Simulation summary

Al3Zr in the amorphous state, quenched from the melt
functional: DFT-PBEsol
remark: a learned potential made the glass
typical Zr–Zr nearest-neighbor distance: 3.31 Å
typical distance from Zr to its nearest Al neighbor: 2.79 Å
typical Al–Al nearest-neighbor distance: 2.61 Å

ZrAl (space group Cmcm), randomly placed Zr vacancies, 6.2 per 100 lattice sites, or 12% of the Zr sites
functional: DFT-PBEsol
remark: many defects may have changed form on relaxing
typical Zr–Zr nearest-neighbor distance: 3.17 Å
typical nearest-neighbor distance from Zr to Al: 2.83 Å
typical Al–Al nearest-neighbor distance: 2.60 Å